Simulation summary

Formula, Space group, System, Functional, Result
ZrTa₂Sn, No. 63, -, r²SCAN, avg. Bader vol. (Zr) 17.0 Å³; avg. Bader vol. (Ta) 18.6 Å³; avg. Bader vol. (Sn) 27.7 Å³
Ca₂PdGa₃, No. 69, -, r²SCAN, avg. Bader vol. (Ca) 13.8 Å³; avg. Bader vol. (Pd) 26.9 Å³; avg. Bader vol. (Ga) 24.1 Å³
Y₂MgCo₉, No. 160, -, r²SCAN, average Y Bader charge 1.59 e; average Mg Bader charge 1.54 e; average Co Bader charge -0.52 e
La₂Pd₄Sb₃P, No. 115, recoil-free γ-ray resonance absorption by antimony-121, r²SCAN, average Mössbauer isomer shift (IS) referenced to InSb 1.23 mm/s
Y₂MgRu₃, No. 194, -, r²SCAN, "abs. cross section per particle volume (small sphere in water, 400–700 nm) 13 μm²/μm³; abs. cross section per particle volume (small sphere in water, 700–1350 nm) 3.9 μm²/μm³"
Mg2ScSbO6, R3, -, HSE, theoretical smallest valence-to-conduction band separation at the same k-point 5.78 eV; theoretical energy gap including spin-orbit interaction 5.71 eV; theoretical E_g^dir (with SOC) 5.77 eV
ScMnGe₂, No. 71, -, r²SCAN, J_s 0.55 T; spin polarization of the density of states at the Fermi level -4 %
Mg₅NiCu₄, No. 123, -, r²SCAN, ε_2 at 0.5 eV excluding the intraband (Drude) term 57; ε_2 at 0.75 eV excluding the intraband (Drude) term 34; ε_2 at 1 eV excluding the intraband (Drude) term 20; ε_2 at 1.25 eV excluding the intraband (Drude) term 15; ε_2 at 1.5 eV excluding the intraband (Drude) term 15; ε_2 at 2 eV excluding the intraband (Drude) term 19
NaTlCl₃, No. 146, -, r2SCAN+rVV10, m_e* (DOS) 7.7 m_e; effective density of states at the conduction band edge at room temperature 5.3e+20 cm⁻³; gap to the next-higher conduction band 2.89 eV; hole mass 3.5 m_e; valence-band density-of-states effective mass 8.7 m_e; effective density of states for holes at room temperature 6.4e+20 cm⁻³
NaFeAlH6, P312, -, r2SCAN + SOC, spin splitting ΔE_VB 77 meV; conduction-band spin splitting Δ_c 28 meV
CaPbCoF₆, No. 163, -, r2SCAN+U, formation energy per atom -3.00 eV atom⁻¹
TmAu₂, No. 139, -, r²SCAN, mean interband ε″ (800–2500 nm) 10